compound  system  theory  remark  result
Fm-3m Co2MnGe(110) on P-4m2 InGaP2(100) [zincblende (110)]  -  r2SCAN+rVV10  -  minimum interfacial distance 2.17 Å; potential step due to the interface dipole 0.278 eV
GaSb(110)/Y interface  -  DFT-r2SCAN  -  interface energy -2.79 J m-2
ZrO$_{2}$(100) [Pca2$_{1}$] on top of BaSe$_{3}$(001) [P$\bar{4}$2$_{1}$m]  -  r2SCAN+rVV10 with HSE06 band edges  -  valence band offset (ZrO$_{2}$ relative to BaSe$_{3}$) -2.25 eV; conduction band offset (ZrO$_{2}$ relative to BaSe$_{3}$) 1.40 eV
film of SrSe(100) [Fm$\bar{3}$m] on KLaO$_{2}$(0001) [R$\bar{3}$m]  -  r2SCAN+rVV10  -  work of interfacial separation 0.175 J m-2; minimum interfacial distance 3.46 Å; potential step due to the interface dipole 0.480 eV
single-layer SnS supported on Bi(01$\bar{1}$2)  -  r2SCAN+rVV10  -  work of adhesion W$_{adh}$ for rigid separation 0.413 J m-2; equilibrium interlayer distance d$_{eq}$ 3.21 Å; contact work function 4.06 eV; sheet-induced vacuum level shift -0.00299 eV
I41/amd Sn(100) on Fm-3m CaF2(111)  -  r2SCAN+rVV10 with HSE06 band edges  this method failed a lab check: a barrier's change between two metals on one substrate  n-type SBH 3.73 eV; p-type SBH 5.77 eV
monolayer SnS2 on graphite  -  r2SCAN+rVV10  -  work of adhesion W$_{adh}$ for rigid separation 0.296 J m-2; equilibrium interlayer distance d$_{eq}$ 3.40 Å; contact work function 4.41 eV; sheet-induced vacuum level shift 0.783 eV
AlGaAs$_{2}$(001)/NiGe interface  -  r2SCAN with HSE06 band edges  this method failed a lab check: a barrier's change between two contacts on one III–V crystal; this method failed a lab check: a barrier's change between two nitrides or other such compounds on Si or Ge  n-type SBH 0.881 eV; p-type SBH 0.858 eV
film of CrSb(10$\bar{1}$1) [P6$_{3}$/mmc] on PdS(001) [P4$_{2}$/m]  -  r2SCAN+rVV10  this method failed a lab check: work of separation  work of interfacial separation 2.14 J m-2
Ni$_{3}$Si(100) [Pm$\bar{3}$m] deposited on CdAs$_{2}$O$_{6}$(10$\bar{1}$0) [P$\bar{3}$1m], coincidence cell 2  -  r2SCAN+rVV10 with HSE06 band edges  this method failed a lab check: a barrier's change between two metals on one substrate  n-type SBH 0.372 eV; p-type SBH 3.85 eV
ZnSe(110)/Ho interface  -  DFT-r2SCAN  -  interface energy -4.43 J m-2
film of Si$_{2}$CN$_{4}$(100) [Aea2] on CdSe(11$\bar{2}$0) [P6$_{3}$mc]  -  r2SCAN+rVV10  -  work of interfacial separation 0.566 J m-2; minimum interfacial distance 2.23 Å; potential step due to the interface dipole 0.301 eV
film of KPrS$_{2}$(0001) [R$\bar{3}$m] on WSe$_{2}$(0001) [P6$_{3}$/mmc]  -  r2SCAN+rVV10  -  work of interfacial separation 0.204 J m-2; minimum interfacial distance 3.30 Å; potential step due to the interface dipole -1.16 eV
film of Cd(0001) [P6$_{3}$/mmc] on Mo(110) [Im$\bar{3}$m], coincidence cell 3  -  r2SCAN+rVV10  -  work of interfacial separation 2.73 J m-2; minimum interfacial distance 2.87 Å; Φ(Cd) − Φ(Mo) -0.801 eV
amorphous ZrO$_{2}$ with a Sc$_{3}$Hf metal gate  -  DFT-r2SCAN  a learned potential made the glass; this method failed a lab check: effective work function on HfO₂  metal gate effective work function 3.62 eV
InGaAs (In content 56.25%)/In$_{0.25}$Al$_{0.25}$Ga$_{0.5}$As$_{0.875}$P$_{0.125}$ heterojunction, strained to In$_{0.25}$Al$_{0.75}$As (001)  -  HSE06+SOC  -  conduction band offset (In$_{0.25}$Al$_{0.25}$Ga$_{0.5}$As$_{0.875}$P$_{0.125}$ relative to In$_{0.5625}$Ga$_{0.4375}$As) 0.485 eV; valence band offset (In$_{0.5625}$Ga$_{0.4375}$As relative to In$_{0.25}$Al$_{0.25}$Ga$_{0.5}$As$_{0.875}$P$_{0.125}$) 0.264 eV; calculated band gap E$_{g}$ of In$_{0.5625}$Ga$_{0.4375}$As 0.644 eV; calculated band gap E$_{g}$ of In$_{0.25}$Al$_{0.25}$Ga$_{0.5}$As$_{0.875}$P$_{0.125}$ 1.39 eV
Im-3m Na(110) on I41/amd GdVO4(100)  -  r2SCAN+rVV10 with HSE06 band edges  this method failed a lab check: a barrier's change between two metals on one substrate; 4f levels left out  n-type SBH 0.329 eV; p-type SBH 4.13 eV
Pd(111)/Sr-ended SrHfO$_{3}$(010) interface  -  r2SCAN+rVV10 with HSE06 band edges  -  n-type SBH 3.14 eV
Pt(110) [Fm$\bar{3}$m] deposited on LuTaO$_{4}$(010) [P2/c]  -  r2SCAN+rVV10 with HSE06 band edges  this method failed a lab check: a barrier's change between two metals on one substrate  n-type SBH 1.81 eV; p-type SBH 3.90 eV
film of Ru(10$\bar{1}$0) [P6$_{3}$/mmc] on MgMoO$_{4}$(110) [C2/m]  -  r2SCAN+rVV10  -  minimum interfacial distance 2.07 Å; potential step due to the interface dipole 0.901 eV
single-layer α-In$_{2}$Se$_{3}$ (tetrahedral In down) supported on Pb(111)  -  r2SCAN+rVV10 with HSE06 band edges  this method failed a lab check: a barrier's change between two contacts, against spectra  n-type SBH 0.0912 eV; p-type SBH 1.45 eV
film of RuAl(100) [Pm$\bar{3}$m] on WC(10$\bar{1}$1) [P$\bar{6}$m2], coincidence cell 4  -  r2SCAN+rVV10  -  work of interfacial separation 6.16 J m-2; minimum interfacial distance 2.10 Å; Φ(RuAl) − Φ(WC) 0.145 eV
AlGa$_{3}$N$_{4}$(010) [Cm] [wurtzite (11-20)] on top of CuGaSe$_{2}$(103) [I$\bar{4}$2d]  -  r2SCAN+rVV10 with HSE06 band edges  -  valence band offset (AlGa$_{3}$N$_{4}$ relative to CuGaSe$_{2}$) -1.41 eV; conduction band offset (AlGa$_{3}$N$_{4}$ relative to CuGaSe$_{2}$) 0.958 eV
amorphous SiO2/HfO2 with an oxide layer of 50% Sr and 50% U  -  DFT-r2SCAN  a learned potential made the glass  threshold voltage shift ΔV$_{th}$ -0.443 V; increase in total thickness (Δd) 3.32 Å; per-cation energy referenced to the corresponding crystalline oxide -0.566 eV
HfSi3 on amorphous ZrO2  -  r2SCAN with HSE06 band edges  a learned potential made the glass; doubtful  p-type SBH 3.98 eV
film of LaAsTe(101) [Pnma] on SiS$_{2}$(010) [Ibam]  -  r2SCAN+rVV10  -  work of interfacial separation 0.250 J m-2; minimum interfacial distance 3.16 Å; potential step due to the interface dipole 0.323 eV
film of WTe$_{2}$(001) [Pmn2$_{1}$] on HfO$_{2}$(110) [Pca2$_{1}$]  -  r2SCAN+rVV10  -  minimum interfacial distance 3.00 Å; potential step due to the interface dipole -0.199 eV
Ag(001)/Na$_{2}$O(110) interface  -  r2SCAN+rVV10  -  interlayer distance at the interface 2.40 Å
ZrSe$_{2}$/HfSeS van der Waals heterostructure  -  r2SCAN+rVV10 with HSE06 band edges  -  conduction band offset (ZrSe$_{2}$ relative to HfSeS) -0.179 eV
P4/mmm Sr2Nb5O9(001) on P-4m2 InGaAs2(001) [zincblende (100)]  -  r2SCAN+rVV10  -  minimum interfacial distance 1.96 Å; potential step due to the interface dipole -2.50 eV
Ge(111)/Ni$_{3}$Ge interface  -  r2SCAN with HSE06 band edges  -  n-type SBH 0.720 eV; p-type SBH -0.0677 eV
Ta$_{3}$AlC$_{2}$ MAX phase  partner: Ni(111)  DFT-PBEsol  -  work of adhesion to Ni(111) (PBEsol) 5.31 J m-2